First-principles data

Crystal	Symmetry	System	experiment	Functional	Result
Cu2ZnSiTe4	I-4	-	-	HSE06+D3	formation enthalpy -0.23 eV/atom
1T-TiS₂	-	-	density 3.22 g/cm³ (approximate), cohesive energy 326.2 kcal/mol (CdI2 type)	r²SCAN+rVV10	density 3.21 g/cm³; decomposition energy ΔE_d (compound minus competing phases) -28 meV per atom; cohesive energy 5.20 eV/atom
Hf3O3N2	Cmcm	-	-	Boltzmann equation in r²SCAN	coherence fraction κ_C/(κ_P + κ_C) at 300 K from r2SCAN BTE calculations 2.07 %; anisotropy factor κ_lat(max)/κ_lat(min) at T = 300 K from the BTE with the r2SCAN meta-GGA 1.41; κ_lat along the lowest-conductivity axis (T = 300 K, BTE, r²SCAN) 12.46 W/(m K); average phonon broadening relative to mode frequency at 300 K from the BTE with the r2SCAN functional 1.38 %; orientation-averaged phonon thermal conductivity at 300 K from r²SCAN Boltzmann transport calculations 15.55 W/(m K); r2SCAN orientationally averaged lattice thermal conductivity κ_lat for 20 nm grains at 300 K 4.47 W/(m K)
Ga1 Mg2 N4 P1	Pmn2₁	temperature: 300	-	Boltzmann equation in PET-MAD, on a structure that the potential relaxed and DFT didn't	isotropic average of the lattice thermal conductivity κ_l at 300 K from MLP-based BTE calculations 39.99 W/(m K); κ_ph at 300 K along the most thermally conductive direction, from the BTE using a machine learning potential (MLP) 46.14 W/(m K); smallest eigenvalue of κ_lat (ML potential, phonon BTE, T = 300 K) 32.17 W/(m K); ratio of κ_L along the most conductive direction to that along the least conductive at 300 K (Boltzmann transport, ML interatomic potential) 1.43; direction-averaged LTC in the isotopically pure limit at 300 K (MLP-based phonon BTE) 41.31 W/(m K); average phonon linewidth-to-frequency ratio at 300 K from the Boltzmann transport equation with a machine-learned interatomic potential 0.58 %
SrMo5O8	P21/c	-	-	HSE06	ε_inf 10.20; lowest zone-center optical phonon frequency 86 cm⁻¹; top of the phonon spectrum at Γ with the LO–TO correction applied 768 cm⁻¹
La3Mg7Sn4	C2/m	(001) surface	-	r²SCAN	γ_surf 0.83 J/m²
P1 Sb1 Sn1 Zn1	Cc	-	-	Meep, on r²SCAN+rVV10 with the gap of HSE06	extinction ratio of the wire grid at 193 nm 16.6 dB; transmittance of the wire-grid polariser at a wavelength of 193 nm 32 %
stannite CuZn₂GaS₄	-	-	-	strained cells' levels (r²SCAN, without spin-orbit coupling)	electron deformation potential 7.0 eV
Os2 Sc1 Ta1 (110) surface	Fm3̄m	-	-	r²SCAN	γ_surf 2.88 J/m²
Y12MgNi6	Im-3	-	-	r²SCAN	spectral width of the hyperbolic region 0.00 eV; C*_ab 3; L* value 78; a* value -1; yellowness (b*) -3; minimum plasma energy over polarizations 1.43 eV
Cs1 H3 Mg1	R3̄m	-	-	r²SCAN with independent particles and HSE06's gap, at 589 nm	double refraction at 589 nm (if that is longer than the direct-gap wavelength) 0.003; refractive index n at 589 nm (below the direct band gap) 1.86
Li3NbS4	P-43m	temperature: 300	-	HSE06	κ_L,c (300 K, BTE, HSE06) 2.15 W/(m K)